SevenNet-l3i5 (machine-learned potential) gives Cr2WMoN4 (space group P3m1) a lowest q = 0 optical phonon frequency ν_opt (minus sign if imaginary) of 52.65 cm^-1.
r2SCAN predicts that cubic sodium bismuthide (remark: without LO-TO splitting) has a highest Γ-point phonon frequency of 162 cm^-1.